Computed values

| Compound | Space group | Functional | net magnetization [μB per atom] |
|---|---|---|---|
| Cr2Lu2O7 | I41/amd | DFT-r2SCAN | 0.00 |